GeSi<sub>2</sub>O<sub>6</sub> (space group C222), +0.8% biaxial strain in the (001) plane; PBEsol; longest Ge–X distance (X = first-shell neighbor): 1.732 angstrom; out-of-plane strain normal to (001): -1.003 %
NbTiGe<sub>2</sub> (space group Cmmm), -0.5% biaxial strain in the (001) plane; r2SCAN; longest Ge–X distance (X = first-shell neighbor): 3.065 angstrom; out-of-plane strain normal to (001): 0.461 %
ordered Si<sub>0.5</sub>Ge<sub>0.5</sub> (space group Pmma), -1.2% biaxial strain in the (100) plane; PBE; longest Ge–X distance (X = first-shell neighbor): 2.461 angstrom; out-of-plane strain normal to (100): 0.568 %
ordered PtPdGe<sub>0.5</sub>Si<sub>1.5</sub> (space group Pm), -3% biaxial strain in the (001) plane; LDA; longest Ge–X distance (X = first-shell neighbor): 2.754 angstrom; out-of-plane strain normal to (001): 3.582 %